[PBE] Ba2Sr2Cu15 (space group R-3m): formation energy from the elements = 0.01 eV atom⁻¹